DFT results

r²SCAN+D3(BJ) predicts that a Sb-on-Te substitution in monoclinic ordered PtSe₁.₅Te₀.₅ [#6] (1 in 4) has a length of lattice vector a of 5.111 Å, a lattice parameter b of 3.822 Å, a unit cell dimension c of 6.617 Å, an average bond length at the dopant site (3 nearest neighbors) of 2.657 Å and a relative change in volume per atom of -1.144 %.